Computed values

Formula, Space group, Case, Functional, Remark, Result, expt.
In2O3, C2/m, "(100) surface plane, 17.4 Å film", SevenNet-0 (machine-learned potential), -, E_surf 0.65 J/m², -
monoclinic NaOH, -, -, SevenNet-l3i5 (machine-learned potential), doubtful, formation energy from the elements -1.32 eV atom⁻¹, "NaOH (rhombic, Cmcm): formation enthalpy = -425 kJ/mol (298 K)"
TaRuN, P4/nmm, -, PBE, -, B0 293 GPa, -
TiCoSi, Pnma, "(001) surface, 13.8 Å film", rev-vdW-DF2, doubtful: it includes the strain energy of another functional's geometry, E_surf 3.02 J/m², -
WMoN, I-4m2, "neutral V_Mo defect, 30-atom cell", r²SCAN, -, average displacement of first-nearest-neighbor atoms away from the defect site -0.040 Å; largest displacement of a host atom 0.191 Å, -
NbTi3Si4, Pmmm, "neutral V_Si defect (site 1 of 2), 32-atom cell, from the pure elements", PET-OMat-S (machine-learned potential), -, ΔEf 1.97 eV, -
SnSi3, Pmn2_1, "(100) surface plane, 6.0 Å film, hydrogen-capped", HSE06@PBE, -, calculated VBM–CBM gap 2.04 eV, -
Sn2GeSiO8, I-4, -, HSE06@PBE, -, calculated width of the largest electronic gap close to EF 3.398 eV; calculated energy of the lowest unoccupied state relative to the highest occupied state 3.398 eV, -
Cs4Pb2SnGeI12, Pm, -, PBE, -, conduction-band effective mass 0.62 m_e, -
Sn3SiGe4, P-43m, "P_Ge defect, 6.25% P", PBE, -, density of states within about 0.4 eV of the Fermi energy 0.138 states/eV per atom, -
SnGe, R-3m, "(11-20) surface plane, 6.5 Å film, hydrogen-capped", r²SCAN, -, electron affinity 3.70 eV, -
La3Mg, -, "(111) film, about 9 Å thick", PBEsol, -, work function φ 3.10 eV, -
3R-GaSe, -, "neutral Se_Ga defect (site 2 of 2), 28-atom cell, Se-rich", SevenNet-0+D3(BJ) (machine-learned potential), -, ΔEf 0.58 eV, -
Ni2GeSi, P2_1, "(100) surface plane, 4.6 Å film", PBEsol, -, density of states within about 0.2 eV of the Fermi energy 0.417 states/eV per atom, -
InGa2Al2As5, R3m, "S substituting for As (next to 4 Al), 1 in 20", PBEsol, -, lattice parameter along the a axis 4.080 Å; lattice constant c 49.42 Å; average of the 4 shortest interatomic distances from the doping site 2.475 Å; relative change in volume per atom -0.163 %, -
SnGeSi6O16, C2, "neutral O vacancy (site 4 of 8), 24-atom cell, from the pure elements", PBE, doubtful: it includes the strain energy of another functional's geometry, ΔEf 3.25 eV, -
Ga3PSb2, P3m1, "neutral Ga-on-Sb antisite (site 2 of 2), 24-atom cell", PBE, doubtful, density of states within about 0.4 eV of the Fermi energy 0.182 states/eV per atom, -
In3GaSe3S, -, "Pb_In defect (next to 1 In and 3 Se) in a sheet, 16.7% Pb", PBE, -, z_max − z_min of the atomic positions 5.504 Å; average of the 4 shortest interatomic distances from the doping site 2.875 Å; change in the in-plane area per atom 2.599 %, -
GaScAlBN4, Aem2, -, MACE-MPA-0 (machine-learned potential), -, formation energy from the elements -0.99 eV atom⁻¹, -
Bi2O2Se, I4/mmm, "neutral V_Bi defect, 25-atom cell", PBE, "doubtful: the moment doesn't fit the electron count, so bands are partly filled on this k-mesh", total spin moment ms of the cell 1.444 μB; maximum local spin moment 0.111 μB, -
MgAu2TiGe2, R3m, "(11-20) surface, 8.6 Å film", RPBE, -, work function φ 4.27 eV, -
tetragonal gamma-LiAlO2, -, "(001) surface plane, 7.8 Å film", rigid-ion Morse (force field), -, E_surf 2.01 J/m², -
AgP2, P2_1/c, "(001) surface plane, 10.7 Å film", PBE, -, electron affinity 5.06 eV, -
B6P, R-3m, "(0001) surface, 7.9 Å film", SCAN, -, ionization energy 5.71 eV, -
TlGeF3, -, "Cd_Tl defect in a sheet, 1 in 4", PBEsol, doubtful, ionization energy 4.06 eV, -
In4Ga3AlN8, Pm, -, LDA, -, volume per atom 13.0 A^3/atom, -
In4Sb3As, P-43m, -, PBEsol, -, formation energy referenced to the F-43m phases of InAs and InSb 14.69 meV/atom, -
TaMoS2Te2, P-6m2, "neutral Mo_i defect, 24-atom cell, from the pure elements", r²SCAN, doubtful: it includes the strain energy of another functional's geometry, ΔEf 1.78 eV, -
HfZr2SnSe8, C2/m, -, LDA, -, density of states within about 0.4 eV of the Fermi energy 0.195 states/eV per atom, -
Al2AsBi, P3m1, "(11-20) surface, 4.2 Å film", PBEsol, -, E_surf 0.44 J/m², -
Be3MgO4, I-42m, "Ga_Mg defect, 1 in 8", AM05, doubtful: it includes the strain energy of another functional's geometry, substitutional energy 4.36 eV, -
Te3Se, Im-3m, -, r²SCAN, -, volume per atom 29.6 A^3/atom, -